Calculated properties

Crystal, Symmetry, Case, Method, Remark, Result
Ir5Rh3, "Cmmm, no. 65", "Pt_Rh (next to 10 Ir and 2 Rh), 1 out of 12", r²SCAN, -, density of states within about 0.4 eV of the Fermi level 1.065 states/eV per atom
AgIn8 (100), "I4/mmm, no. 139", d_slab = 9.8 Å, HSE03, doubtful: it includes the strain energy of another functional's geometry, surface energy 0.37 J/m2
HfCrP (001), "Pnma, no. 62", d_slab = 11.2 Å, r²SCAN, doubtful, density of states within about 0.2 eV of the Fermi level 0.660 states/eV per atom; spin polarisation near the Fermi level 38.02 %; largest spin moment on one atom 2.224 μB
BaAuSn, P63/mmc, "(11-20) surface, 9.4 Å film", HSE06, -, calculated band gap 0.00 eV